When AsF5 (arsenic(V) fluoride) in P63/mmc, #194 is calculated with rev-vdW-DF2, the Debye-averaged speed of sound is 1.28 km s⁻¹, the highest acoustic velocity v_max over all propagation directions is 2.64 km s⁻¹, the lowest elastic wave velocity along any direction is 0.80 km s⁻¹, the Z_ac (polycrystalline) is 6.9 MRayl and the minimum lattice thermal conductivity at 300 K (Cahill model) is 0.41 W/(m K).
We ran r2SCAN on K11Pt4(HSO3)4(SO3)4Br2Cl7 in P1, #1 (treated as non-magnetic) and found that its V/N is 19 Å³/atom.
When palladium selenide (Pd15Se2) in P4mm, #99 is calculated with r2SCAN, the V/N is 16 Å³/atom.
We ran r2SCAN on Hf10Ge4Si8SbTe in Pmmn, #59 and found that its mass per unit volume is 9.68 g/cc, its E_hull (compound itself excluded from the hull) is 16 meV atom⁻¹, its atomization energy per atom is 5.77 eV atom⁻¹ and its density of states at the Fermi level is 0.26 per eV per atom.
We ran r2SCAN on intermetallic Y2CoIn in P4/mmm, #123 and found that its mass per unit volume is 6.29 g/cc, its atomization energy per atom is 4.24 eV atom⁻¹ and its density of states at the Fermi level is 0.451 per eV per atom.
We ran r2SCAN+rVV10 on a (110) slab of CdAl2SiSb4 in I-42m, #121 and found that its surface energy σ is 0.7 J/m^2.
When a (111) slab of Mo2P (dimolybdenum phosphide) in Pnma, #62 is calculated with r2SCAN, the work function Φ is 3.8 eV.
When a (110) slab of SrPb2Cd2S3F4 in C2, #5 is calculated with r2SCAN, the surface energy σ is 0.5 J/m^2.